{"formula": "N(CH3)3 on Al-terminated Ni2Al3(10-11)", "xc": "optB88-vdW//rev-vdW-DF2", "remark": "the same calculation in rev-vdW-DF2 missed its lab check on binding energies", "harmonic free energy of adsorption at 10 Pa (200 °C) [eV]": 0.15, "harmonic free energy of adsorption at 10 Pa (300 °C) [eV]": 0.40, "harmonic free energy of adsorption at 10 Pa (400 °C) [eV]": 0.65}
{"formula": "SiHF3 adsorbed on Rh(100)", "xc": "optB88-vdW//rev-vdW-DF2", "remark": "the same calculation in rev-vdW-DF2 missed its lab check on binding energies; some starts fell apart, so it may be short-lived", "harmonic free energy of adsorption at 10 Pa (200 °C) [eV]": 0.80, "harmonic free energy of adsorption at 10 Pa (300 °C) [eV]": 1.01, "harmonic free energy of adsorption at 10 Pa (400 °C) [eV]": 1.22}
{"formula": "CpH adsorbed on Al-terminated D023-ZrAl3(110)", "xc": "rev-vdW-DF2", "remark": "this method missed its lab check on binding energies", "harmonic free energy of adsorption at 10 Pa (200 °C) [eV]": 0.13, "harmonic free energy of adsorption at 10 Pa (300 °C) [eV]": 0.39, "harmonic free energy of adsorption at 10 Pa (400 °C) [eV]": 0.66}